Q: What does DFT (r2SCAN) give for rhombohedral YSb5O12 (space group R-3m)?
A: The mean on site force constant (Y) is 92 N/m, the mean on site force constant (Sb) is 491 N/m and the mean on site force constant (O) is 234 N/m.

Q: What does DFT (r2SCAN) give for wurtz-kesterite Li2CoSnS4?
A: The mean on site force constant (Li) is 45 N/m, the mean on site force constant (Co) is 142 N/m, the mean on site force constant (Sn) is 231 N/m and the mean on site force constant (S) is 127 N/m.